Calculated properties

compound & case & functional & remark & result \\
\hline
gaseous ZnH(SMe) & name: hydrido(methanethiolato)zinc & ωB97X-D3(BJ) & - & E_ZPE 1.240 eV; minimum harmonic frequency ω_min 95 cm-1; highest vibrational frequency in the harmonic approximation 3166 cm-1 \\
gaseous CrOCl4⁺ & doublet, rearranged, cation of: tetrachlorooxochromium & ωB97X-D3(BJ) & - & E_ZPE 0.257 eV; minimum harmonic frequency ω_min 52 cm-1; highest vibrational frequency in the harmonic approximation 1207 cm-1 \\
gaseous NF2Cl⁺ & doublet, cation of: chlorodifluoroamine & ωB97X-D3(BJ) & - & E_ZPE 0.281 eV \\
gaseous Mo(NtBu)2(OH)2⁺ & doublet, cation of: bis(tert-butylimido)dihydroxomolybdenum & ωB97X-D3(BJ) & - & E_ZPE 7.602 eV \\
gaseous Mo(O)EtCl & name: chloro(ethyl)oxomolybdenum & ωB97X-D3(BJ) & a ground state's spin is unsure & E_ZPE 1.845 eV \\
gaseous Ru(CO)(N2)⁺ & quartet, cation of: carbonyl(dinitrogen)ruthenium & ωB97X-D3(BJ) & - & E_ZPE 0.431 eV; minimum harmonic frequency ω_min 78 cm-1; highest vibrational frequency in the harmonic approximation 2494 cm-1 \\
gaseous FeBr2(CO)2⁻ & quartet, anion of: dibromodicarbonyliron & ωB97X-D3(BJ) & - & E_ZPE 0.433 eV; minimum harmonic frequency ω_min 40 cm-1; highest vibrational frequency in the harmonic approximation 2130 cm-1 \\
gaseous Hf(OMe)3 & name: trimethoxohafnium & ωB97X-D3(BJ) & - & E_ZPE 3.384 eV \\
gaseous [(GaBr3)2]⁻ & doublet, rearranged, anion of: gallium tribromide dimer & ωB97X-D3(BJ) & - & E_ZPE 0.157 eV; minimum harmonic frequency ω_min 16 cm-1; highest vibrational frequency in the harmonic approximation 322 cm-1 \\
gaseous ZrMeCl3⁺ & doublet, cation of: trichloro(methyl)zirconium & ωB97X-D3(BJ) & - & E_ZPE 0.989 eV; minimum harmonic frequency ω_min 60 cm-1; highest vibrational frequency in the harmonic approximation 3222 cm-1 \\
gaseous V(O)H⁻ & quartet, anion of: hydridooxovanadium & ωB97X-D3(BJ) & - & E_ZPE 0.170 eV \\
gaseous NCl2Br⁻ & doublet, much stretched, anion of: bromodichloroamine & ωB97X-D3(BJ) & - & E_ZPE 0.125 eV \\